DFT results

Formula, System, Functional, Remark, Result
amorphous InGaZnO4 of low density (4.75 g/cm³), "O atom (bonded to 3 In and 1 Zn; 2.59 Å from the defect) at interstitial H (charge -1; as H on metal; nearest metals In at 1.8 Å, Ga at 2.8 Å, In at 3.1 Å, In at 3.1 Å and Zn at 3.2 Å)", r²SCAN, such values missed their lab check; a learned potential made the glass; usually not the lowest form at this charge, ¹⁷O C_Q 3.74 MHz; EFG tensor asymmetry 0.69
amorphous In-Ga-Zn oxide (In:Ga:Zn = 1:1:2), "O atom (neighbours Zn at 1.88 Å (which has 3 O), Zn at 1.98 Å (4 O), Zn at 2.07 Å (4 O), In at 2.17 Å (6 O); 3.48 Å from the defect) at an O vacancy holding one H (charge -1; as H on metal; the missing O was bonded to 2 In and 2 Zn; nearest metals In at 1.7 Å, Zn at 1.9 Å, Zn at 2.0 Å, Zn at 2.6 Å and Zn at 3.3 Å)", HSE06 on r²SCAN geometries, "such values missed their lab check; a learned potential made the glass; it may ionize in a larger cell; metals trap two of the electrons, and in HSE06 such forms are almost never as stable as charge +1; includes a lasting rearrangement of the glass", ¹⁷O C_Q 2.06 MHz; EFG tensor asymmetry 0.47
amorphous phase of In-Ga-Zn-O with 5:1:3 cation stoichiometry, "O atom (bonded to 3 In and 1 Zn; to 2 In and 1 Zn without the defect; 2.75 Å from the defect) at an O vacancy holding one H (charge +1; as H on metal; the missing O was bonded to 3 In and 1 Zn; nearest metals Zn at 1.6 Å, In at 2.1 Å, In at 2.6 Å, Zn at 3.0 Å and In at 3.0 Å)", r²SCAN, such values missed their lab check; a learned potential made the glass, ¹⁷O C_Q -2.24 MHz; EFG tensor asymmetry 0.17
amorphous phase of In-Ga-Zn-O with 1:3:6 cation stoichiometry, "O atom (bonded to 1 In, 1 Ga and 2 Zn; 3.79 Å from the defect) at interstitial H (charge -1; as H on metal; nearest metals Ga at 1.6 Å, Zn at 1.9 Å, Ga at 2.5 Å, Zn at 3.2 Å and Zn at 3.5 Å)", HSE06 on r²SCAN geometries, "such values missed their lab check; a learned potential made the glass; usually not the lowest form at this charge; the sign means little, as η is near 1", ¹⁷O C_Q -2.57 MHz
amorphous phase of In-Ga-Zn-O with 5:1:6 cation stoichiometry, "O atom (bonded to 3 In and 1 Zn; 3.14 Å from the defect) at an O vacancy (charge 0; the missing O was bonded to 2 In and 2 Zn; nearest metals Zn at 1.7 Å, In at 1.8 Å, In at 2.0 Å, Zn at 2.4 Å and Zn at 3.1 Å)", r²SCAN, such values missed their lab check; a learned potential made the glass, ¹⁷O C_Q -1.69 MHz; EFG tensor asymmetry 0.88
amorphous In-Ga-Zn oxide (In:Ga:Zn = 1:2:1), "O atom (bonded to 2 In and 1 Ga at 1.86 to 2.07 Å), defect-free, quenched sample 4", r²SCAN with semicore states, such values missed their lab check; a learned potential made the glass, ¹⁷O C_Q 5.19 MHz
amorphous phase of In-Ga-Zn-O with 2:1:1 cation stoichiometry, "O atom (bonded to 2 In and 2 Zn; 2.48 Å from the defect) at interstitial H (charge -1; as H on metal; nearest metals Zn at 1.7 Å, In at 1.9 Å, In at 2.6 Å, Zn at 2.7 Å and In at 3.0 Å)", HSE06 on r²SCAN geometries, such values missed their lab check; a learned potential made the glass; usually not the lowest form at this charge, ¹⁷O C_Q 2.55 MHz
amorphous phase of In-Ga-Zn-O with 1:3:2 cation stoichiometry, "O atom (bonded to 2 Ga at 1.81 to 1.82 Å), no defects, quench #5", LAK on r²SCAN geometries, "such values missed their lab check; a learned potential made the glass; the sign means little, as η is near 1", ¹⁷O C_Q -4.82 MHz